compound & symmetry & functional & remark & formation energy [eV per atom] & experiment \\
\hline
Nb4Pb4BiSb3 & I4mm & TM & doubtful: it includes the strain energy of another functional's geometry & 0.14 & - \\
BaPbIrGe2 & I4mm & vdW-DF2 & - & -0.39 & - \\
Hf4Ag3PdCu4 & Cmmm & hybrid DFT (HSE06) & doubtful: it includes the strain energy of another functional's geometry & -0.16 & - \\
ZrS2O6 & P-3m1 & rev-vdW-DF2 & - & -2.06 & - \\
C16H10HgN4S4 & C2 & r²SCAN+D3(BJ) & doubtful: it includes the strain energy of another functional's geometry & 0.00 & - \\
Hf2PtS6 & P-3m1 & rev-vdW-DF2 & - & -1.31 & - \\
CoRu2Sb & Fm-3m & DFT-PBEsol & - & 0.13 & - \\
CrFe5Pd2 & I4/mmm & rVV10 & doubtful & 0.08 & - \\
LuHBrI & P-3m1 & r²SCAN+D3(BJ) & - & -1.64 & - \\
PrAg2Ga2 & I4/mmm & BEEF-vdW & - & -0.28 & - \\
Ta2Ag2C & R-3m & DFT-PBEsol & - & -0.21 & - \\
YAl3O6 & R-3 & vdW-DF & doubtful: it includes the strain energy of another functional's geometry & -3.17 & - \\
nickel ditelluride (NiTe2) & Cmcm & PET-OMat-S (machine-learned potential) & doubtful: it includes the strain energy of another functional's geometry & -0.18 & NiTe2 (P-3m1): formation enthalpy = -21 kcal/mol (298 K) \\
Hf2PtNiSi2 & R3m & WC & doubtful: it includes the strain energy of another functional's geometry & -0.92 & - \\
BaPbTa2O6 & P4/mmm & mBEEF & - & -2.58 & - \\
Sc5HfAu4 & P4/mmm & r²SCAN+rVV10 & - & -0.68 & - \\